First-principles data

We ran r²SCAN on C on a lattice site adjacent to a H interstitial (C_Si–Hᵢ) in Si (charge -1, C3v symmetry, local vibrational mode: the 3rd highest of 4, 2-fold degenerate) and found that its proportion of the vibrational mode's kinetic energy localised on the carbon of the defect is 0.71, its kinetic energy fraction of the mode localized on the larger contributor of the 2 Si neighbors at 1.95 Å from the defect C is 0.08, its kinetic energy fraction of the mode localized on the smaller contributor of the 2 Si neighbors at 1.95 Å from the defect C is 0.08, its fraction of the mode's kinetic energy on a Si atom 1.96 Å from the defect's C atom is 0.07 and its proportion of the vibrational mode's kinetic energy localised on the hydrogen of the defect is 0.06.
We ran r²SCAN on Ba on Hf's site next to N on O's site in monoclinic HfO2 (P21/c) (charge +2, at a 3-fold site of O, C1 symmetry, local vibrational mode: the 2nd highest of 2, an asymmetric O-N-O stretch) and found that its proportion of the vibrational mode's kinetic energy localised on the nitrogen of the defect is 0.50, its mode kinetic energy fraction on O at 1.39 Å from the defect's N is 0.29 and its mode kinetic energy fraction on O at 1.34 Å from the defect's N is 0.08.
We ran r²SCAN on Si on the C site adjacent to an O interstitial (Si_C–Oᵢ) in 4H-SiC (4H polytype, charge +2, C1 symmetry, local vibrational mode: the highest of 5, mostly of atoms other than the defect's O and Si, in a phonon gap) and found that its fraction of the mode's kinetic energy on a C atom 2.32 Å from the defect's Si atom is 0.38, its fraction of the mode's kinetic energy on one Si atom 2.10 Å from the defect Si atom is 0.11, its squared amplitude of the normalized mass-weighted eigenvector on a C atom close to the defect is 0.09 and its proportion of the vibrational mode's kinetic energy localised on the silicon of the defect is 0.07.
We ran r²SCAN on Be on Ga's site next to interstitial H in wurtzite GaN (P63mc) (charge 0, C3v symmetry, local vibrational mode: the 3rd highest of 5, in a phonon gap) and found that its mode kinetic energy fraction on N at 1.01 Å from the defect's H is 0.41, its proportion of the vibrational mode's kinetic energy localised on the beryllium of the defect is 0.26, its fraction of the mode's kinetic energy on an N atom 1.70 Å from the defect's Be (larger fraction of 2 such atoms) is 0.03, its mode kinetic energy fraction on N at 1.71 Å from the defect's Be is 0.03, its mode kinetic energy fraction on N at 1.70 Å from the defect Be atom (lower value of 2 such neighbors) is 0.03 and its proportion of the vibrational mode's kinetic energy localised on the hydrogen of the defect is 0.02.
When C on Si's site next to N on O's site in α-quartz SiO2 (P3221) (charge -1, C1 symmetry, local vibrational mode: the 2nd highest of 4, in a phonon gap) is calculated with r²SCAN (remark: the structure may be metastable in r2SCAN), the proportion of the vibrational mode's kinetic energy localised on the carbon of the defect is 0.34, the fraction of the mode's kinetic energy on a Si atom 1.63 Å from the defect's N atom is 0.18, the proportion of the vibrational mode's kinetic energy localised on the nitrogen of the defect is 0.16, the mode kinetic energy fraction on O at 1.45 Å from the defect's C is 0.06, the mode kinetic energy fraction on O at 1.46 Å from the defect's C is 0.05 and the mode kinetic energy fraction on O at 1.49 Å from the defect's C is 0.03.
We ran r²SCAN on a substitutional B impurity at the Si site adjacent to a substitutional C impurity at the N site (B_Si–C_N) in β-Si₃N₄ (charge +1, C1 symmetry, local vibrational mode: the highest of 3) (remark: may lie within the host's longitudinal optical band) and found that its proportion of the vibrational mode's kinetic energy localised on the boron of the defect is 0.46, its mode kinetic energy fraction on N at 1.48 Å from the defect's B is 0.21, its mode kinetic energy fraction on N at 1.49 Å from the defect's B is 0.05, its mode kinetic energy fraction on N at 1.50 Å from the defect's B is 0.04 and its angle between the c axis and the displacement of the defect B atom is 78 degrees.